First-principles data

Task: estimate the HSE result for Rh3Co3Al2 (space group Pm, monoclinic).
Answer: computed bandgap 0.00 eV

Task: estimate the DFT-LDA result for PbAl2S4 (space group P4/nbm, tetragonal).
Answer: computed bandgap 1.90 eV

Task: estimate the HSE result for the (11-20) face of PbSn2S3 (space group P-3m1, trigonal) (8.2 Å thick).
Answer: computed bandgap 1.44 eV

Q: What does HSE give for the (010) surface of ZrCoSi (space group P21/m) (5.7 Å film)?
A: The computed bandgap is 0.00 eV.